Calculated properties

Crystal & Symmetry & Method & Net magnetic moment [μB/atom] \\
\hline
LiNb$_3$O$_6$ & Immm & r2SCAN meta-GGA & 0.00 \\